DFT results

PtCuAl₄ in R-3m, substitutional Sn on the Al site (10-fold site), 1 in 16
functional: GGA-PBEsol
cell parameter a: 4.135 Å
lattice constant c: 20.29 Å
mean dopant–neighbour distance over the 10 closest atoms: 2.814 Å
relative change in volume per atom: 1.865 %